Computed values

Cs2Cu2HfSe4 (P1) was studied in SCAN+rVV10 (remark: doubtful: it includes the strain energy of another functional's geometry), where its energy relative to the C222 ordering with 100% unlike pairs equals 112.4 meV/atom.